Computed values

Compound, Space group, System, Functional, Phonon contribution to the resistivity at 77 K from Ziman's formula with the r2SCAN functional and any spin-orbit coupling (SOC) correction [uOhm cm]
YIrAl, "Pnma, no. 62", -, "the Boltzmann equation for a metal (r2SCAN, scaled by Ziman's formula, with PBEsol's spin-orbit correction)", 10.70
CaIrSn2, Cmcm, -, "the Boltzmann equation for a metal (r2SCAN, scaled by Ziman's formula, with PBEsol's spin-orbit correction)", 4.97
SrMgZnSn2, "P4/nmm, no. 129", -, "the Boltzmann equation for a metal (r2SCAN, scaled by Ziman's formula, with PBEsol's spin-orbit correction)", 4.66
MgSn2As2, "R-3m, no. 166", -, "the Boltzmann equation for a metal (r2SCAN, scaled by Ziman's formula, with PBEsol's spin-orbit correction)", 7.51
HfReSi, P-62m, -, "the Boltzmann equation for a metal (r2SCAN, scaled by Ziman's formula, with PBEsol's spin-orbit correction)", 7.47
B2 ScIr, Pm-3m, spin-orbit: if heavy, "the Boltzmann equation for a metal (r2SCAN, scaled by Ziman's formula, with PBEsol's spin-orbit correction)", 0.77
Ti5Sn3, "P63/mcm, no. 193", -, "the Boltzmann equation for a metal (r2SCAN, scaled by Ziman's formula, with PBEsol's spin-orbit correction)", 15.80
Na5Sn2, R-3m, -, "the Boltzmann equation for a metal (r2SCAN, scaled by Ziman's formula, with PBEsol's spin-orbit correction)", 7.47